* amorphous Al2O3 with 7.2 OH per nm², reacted C2H2 (turned into C2H3O (with OH from the slab, on Al)), coverage 0.90 per nm²: r2SCAN on r2SCAN+rVV10 geometries (remark: one small patch, and a learned potential made the glass; the surface is metastable, as it has a lower form; other products may be lower) ΔE_vac relative to the adsorbate-free surface -0.37 eV
* low-cristobalite SiO2 (101) facet terminated by single silanols at 4.9/nm², adsorbed product of the step Al-O-H* + Hf(NMe2)4 → Al-O-Hf(NMe2)3* + HNMe2 (earlier: AlMe3 monomer binds at O-H and loses Me as CH4, then H2O replaces the grafted group's Me with OH, releasing CH4 (twice)), coverage = 0.61/nm2: r2SCAN on r2SCAN+rVV10 geometries (remark: the product may have lower forms) ΔE_vac relative to the adsorbate-free surface -0.61 eV
* Si(100)-(2×1), with one NH2 and one H on each dimer, and every NH2 on the same side of the row, intact adsorbed HfCl4, coverage 0.85 per nm²: r2SCAN on r2SCAN+rVV10 geometries ΔE_vac relative to the adsorbate-free surface 1.43 eV